Computed values

free-standing (011) slab of nonpolar orthorhombic (Pbcn) Hf0.5Zr0.5O2 with 8 cation layers, indexing cell: 4.9 × 5.7 × 5.2 Å, cation order: alternating Hf/Zr planes, H2O coverage: 3 per 38 Å² cell on each face
functional: r²SCAN+rVV10
remark: not checked against measurements; sensitive to the arrangement of H
mean bond distance of OH bridging 2 cations on the side with the higher vacuum level: 2.17 Å
average Bader charge of OH bonded to 2 cations on the surface with the higher vacuum level: -0.70 e
mean d(cation–H2O) for H2O bonded to 1 cation on the face with higher E_vac: 2.33 Å
⟨q_Bader⟩ for H2O coordinated by 1 cation on the higher-E_vac surface: 0.00 e